| formula | space group | system | functional | minimum Br-Si distance [Å] | minimum Br-Mo distance [Å] | off-center displacement of Br from the vacancy at the nearest ideal Si site [Å] |
|---|---|---|---|---|---|---|
| Mo3Si | Pm-3n | Br_i center, bromine in its most stable position, adjacent to 1 Si and 3 Mo, with off-site displacement of host Si | r2SCAN meta-GGA | 2.14 | 2.33 | 1.40 |